Computed values

crystal, symmetry, system, functional, VBM depth below vacuum [eV]
tetragonal Ag₂BaF₄(211) surface, #88, -, r2SCAN, 5.23
trigonal TlAs₃O₈(0001) surface, #147, -, r2SCAN, 6.25
orthorhombic Tl₂Li₂GeTe₄(010) surface, #72, -, r2SCAN+rVV10, 5.42
monoclinic NaSbI₄(100) surface, #13, -, r2SCAN+rVV10, 6.36
Li2SrBr4, C2/m, (100) surface, r2SCAN+rVV10, 7.36
Cu2BeSnS4, I-42m, (001) surface, r2SCAN, 4.84
orthorhombic Cd₂BaO₃(010) surface, #71, -, r2SCAN, 4.55
Bi3GaO6, Cmc21, (110) surface, r2SCAN, 5.57